Simulation summary

gaseous RuI2; PBE0-D3(BJ) (remark: spin-orbit coupling is treated only roughly); energy of the broken-symmetry triplet relative to the quintet: 73.4 kJ/mol